formula  method  remark  result
O–Si⁴⁺–O migration pathway for Ge around site 79 of amorphous SiO2 sample A (Si–O–Si angles of 137° and 138°)  HSE06 (VASP, on a learned potential's structure)  -  site energy difference (final site minus initial site) -0.0236 eV; migration barrier Em 1.27 eV
O/Ag/Au/Ag(111) at +10% strain  PET-MAD (a learned potential)  -  O adsorption energy at 1/4 ML coverage -1.83 eV; E_ads(O) from 1/4 to 1/2 ML -0.844 eV; oxygen adsorption energy for the coverage step from 1/2 to 1 ML 0.27 eV; surface-normal vibrational wavenumber of O at 1/4 ML 295 cm⁻¹
the insertion of AlF into H3Si-NH2  HSE06 (Psi4)  -  binding energy (BE) of the intermediate complex 22.74 kJ mol⁻¹; insertion TS energy relative to isolated reactants 58.98 kJ mol⁻¹; ΔE_rxn -113.78 kJ mol⁻¹
Sb in a void of the film (site 2, with 3 Ti and 6 Si as neighbours) at a contact of amorphous Ti0.50Si0.50 on Si, wide sample 7  DFT (r2SCAN)  -  change in volume relative to the undoped structure 22.9 Å^3; residual energy after dopant removal 0.0018 eV; magnitude of the volume change remaining once the dopant is removed 0.29 Å^3
O–Zn_Si–O hop of Ge at Si(111)/SiO2 (model A, site 8, Zn at the Si⁴⁺ position, θ(Si–O–Si) = 131°, 117°)  PET-MAD (a learned potential)  -  formation energy (reference: atom in c-Si) -0.35 eV; migration barrier Em 0.526 eV
O diffusion in a-SiO2 via the NH–Ge–CH2 path with Ge replacing Si⁴⁺ and both end groups replacing O (model B, around 1, ∠Si–O–Si = 117° and 130°, ε = -2.1%)  PET-MAD (a learned potential)  -  site energy difference (final site minus initial site) -1.51 eV; migration barrier Em 2.47 eV
oxygen adsorbed on a single atomic layer of technetium on tungsten (110) subjected to +3% strain  PET-MAD (a learned potential)  -  O adsorption energy at 1/4 ML coverage -4.35 eV; E_ads(O) from 1/4 to 1/2 ML -4.18 eV; oxygen adsorption energy for the coverage step from 1/2 to 1 ML -3.67 eV; surface-normal vibrational wavenumber of O at 1/4 ML 407 cm⁻¹
Σ5 twist (100) grain boundary in Mo, second form, with its roomy atom taken out  PET-MAD (a learned potential)  -  segregation energy per point defect -0.241 eV; grain boundary energy (GBE) 3.05 J m⁻²; excess volume ΔV/A 0.685 Å
oxygen on Ti(0001)  r2SCAN (VASP, four layers)  -  O adsorption energy at 1/4 ML coverage -6.36 eV; work function shift at 1/4 ML coverage -0.28 eV
Sb for Ge in plane 4 (site 3, with 1 Ge and 3 Si as neighbours) at a contact of amorphous Ti0.50(Si,Ge)0.50 on Si0.5Ge0.5, sample 4  a tunnelling model on HSE06 (our DFT code, unrelaxed)  -  log base 10 of the area-specific contact resistance in Ω cm² -9.40
Ga_Si defect coordinated to 2 Ge and 2 Si at site 2 in plane 3 of Si0.5Ge0.5/a-Ti0.50(Si,Ge)0.50 junction sample 12  a tunnelling model on r2SCAN (our DFT code, unrelaxed)  -  log base 10 of the area-specific contact resistance in Ω cm² -9.44
O-covered Nb(110) prepared by dosing 300 L of O2 at 600 K  PET-MAD (a learned potential)  -  chemisorption energy of the last oxygen atoms added -4.93 eV; integral adsorption energy per O atom -5.46 eV
Be hopping along Si⁰-Si²⁺-O at a Si(001)/SiO2 interface, model A (entry 12: Si-Si 2.33 Å, Si-O-Si 138°) at -3.5% strain  HSE06 (VASP, on relaxed structures)  -  site energy difference (final site minus initial site) -1.18 eV; migration barrier Em 0.378 eV
oxygen on a monolayer of Re on Ir on Cu(111) at +3.8% strain  r2SCAN (our DFT code)  may be unconverged  work function shift at 1/4 ML coverage 0.05 eV
(10-13) Ru GB with C solute in interstitial void 1  r2SCAN (VASP, on a learned potential's structure, mesh ang: 32)  -  segregation energy per point defect -1.14 eV
O migration along the O-Si⁴⁺-O path in a-SiO2 in charge state -1 (model E, site 39, Si-O-Si angles 123° and 118°)  PET-MAD (a learned potential)  -  formation energy E_f with respect to the atom in crystalline silicon and a host of the same charge 3.97 eV; site energy difference (final site minus initial site) 0.911 eV
a Σ13(320) grain boundary in Mo with S for its roomy atom and S for its tight atom  PET-MAD (a learned potential)  -  segregation energy per point defect -1.76 eV; grain boundary energy (GBE) 0.11 J m⁻²; excess volume ΔV/A 0.927 Å
In_Si at the a-Ti0.50Si0.50/Si contact (plane 2, site 1, 4 Si neighbours, sample 19)  a tunnelling model on r2SCAN (VASP, relaxed, spin orbit: False)  -  log base 10 of the area-specific contact resistance in Ω cm² -8.90
O2 on a monolayer of Pt on Ir(111), with oxygen at 3/8 ML, beside the pair  BEEF-vdW (VASP)  -  O2 dissociation barrier 0.79 eV; O2 dissociative adsorption energy E_ads 0.735 eV; initial work function before O2 adsorbs 6.45 eV
In for Si in plane 3 (site 1, with 1 Ge and 3 Si as neighbours) at a contact of amorphous Ni0.50(Si,Ge)0.50 on Si0.5Ge0.5, sample 3  r2SCAN (VASP, relaxed, spin orbit: False)  -  segregation energy ΔE_seg vs. bulk -0.177 eV; ΦBn shift 0.269 eV; change in volume relative to the undoped structure 7.43 Å^3
S substituting for Si in the film (site 1, 1 Ge and 3 Si neighbors) of the amorphous Ti0.50(Si,Ge)0.50/Si0.5Ge0.5 contact (sample 7)  PET-MAD (a learned potential, unrelaxed)  -  segregation energy ΔE_seg vs. bulk -0.815 eV
As_Si at the a-Co0.50Si0.50/Si contact (plane 4, site 2, 4 Si neighbours, sample 2)  a tunnelling model on r2SCAN (VASP, unrelaxed)  -  log base 10 of the area-specific contact resistance in Ω cm² -9.47
Σ5 twist (100) grain boundary in Co, second form, with B in hole 1 and B in hole 2 and B for its roomy atom  PET-OMATPES (a learned potential)  -  segregation energy per point defect -1.61 eV; grain boundary energy (GBE) -0.896 J m⁻²; excess volume ΔV/A 0.796 Å
a Σ3 twist (110) grain boundary in Mo with S in hole 1 and C in hole 2  PET-MAD (a learned potential)  -  segregation energy per point defect -0.901 eV; excess volume ΔV/A 0.710 Å
indium substituted for silicon at site 1 (next to 2 Ge and 2 Si) in atomic plane 3 of wide sample 1 of an amorphous Ti0.50(Si,Ge)0.50 contact on Si0.5Ge0.5  r2SCAN (VASP, relaxed)  -  segregation energy ΔE_seg vs. bulk -0.179 eV; ΦBn shift 0.203 eV; change in volume relative to the undoped structure 7.21 Å^3
N hopping along NH(for O)-Al(for Si⁴⁺)-O at a Si(110)/SiO2 interface, model A (around 29: Si-O-Si 143° and 157°) at -1.2% strain  PET-MAD (a learned potential)  -  formation energy (reference: atom in c-Si) 1.45 eV; site energy difference (final site minus initial site) 2.40 eV
O2 on clean Au(111) under +2% strain  the mean of r2SCAN and BEEF-vdW  -  O2 dissociation barrier 1.3 eV; O2 dissociative adsorption energy E_ads -0.278 eV; initial work function before O2 adsorbs 5.33 eV
B_Si at the a-Co0.50Si0.50/Si contact (plane 3, site 1, 4 Si neighbours, sample 3)  r2SCAN (VASP, relaxed)  -  segregation energy ΔE_seg vs. bulk -0.207 eV; ΦBn shift 0.506 eV; change in volume relative to the undoped structure -10.5 Å^3
oxygen on a monolayer of Li on Ag(111) at -4% strain  PET-MAD (a learned potential)  -  O adsorption energy at 1/4 ML coverage -6.10 eV; E_ads(O) from 1/4 to 1/2 ML -4.15 eV; oxygen adsorption energy for the coverage step from 1/2 to 1 ML -1.36 eV; surface-normal vibrational wavenumber of O at 1/4 ML 513 cm⁻¹
As substituting for Si in plane 4 (site 1, 4 Si neighbors) at the a-Ti0.50Si0.50/Si interface, wide sample 7  PET-MAD (a learned potential, unrelaxed)  -  segregation energy ΔE_seg vs. bulk -0.0946 eV
sample 4 of the junction between Si0.5Ge0.5 and amorphous Ti0.62(Si,Ge)0.38 with B in place of Ge (atomic layer 1, site 4, first coordination shell: 5 Ti, 1 Ge, 1 Si)  r2SCAN (VASP, relaxed)  -  segregation energy ΔE_seg vs. bulk -0.312 eV; ΦBn shift 0.0911 eV; change in volume relative to the undoped structure -8.67 Å^3
Σ5(310) grain boundary of W doped interstitially with S at site 1  DFT (r2SCAN)  -  excess volume ΔV/A 0.793 Å; specific grain boundary resistance 2.213 fΩ m²